Simulation summary

AuSn2Sb2 (space group C222) by PET-OMat-S (machine-learned potential) -> lowest optical phonon at the zone centre (negative if imaginary) 27.01 cm⁻¹
AlW$_3$C$_2$ (space group No. 194) by DFT-PBE -> lowest optical phonon at the zone centre (negative if imaginary) 29.14 cm⁻¹
Ca5Cl2Br8 (space group P4/n) by PET-MAD-S 1.6 (machine-learned potential) -> lowest optical phonon at the zone centre (negative if imaginary) 33.87 cm⁻¹
Al$_2$NiRh (space group No. 123) by DFT-r2SCAN -> lowest optical phonon at the zone centre (negative if imaginary) 161.3 cm⁻¹